DFT results

oxygen vacancy in amorphous InGaZnO4 (cooling rate 270 K/ps), realization no. 5 of the 168-atom cell by DD-PBE0 + transition-state theory with r²SCAN prefactors (remark: a learned potential made the glass; not checked against measurements; corrected for the glass's own relaxation; a lower path may be missing) => log10 of the defect diffusion coefficient in cm²/s for charge state +2 at 100 °C -15.6, log10 of the defect diffusion coefficient in cm²/s for charge state +2 at 200 °C -12.9, log10 of the defect diffusion coefficient in cm²/s for charge state +2 at 300 °C -11.1, log10 of the defect diffusion coefficient in cm²/s for charge state +2 at 400 °C -9.9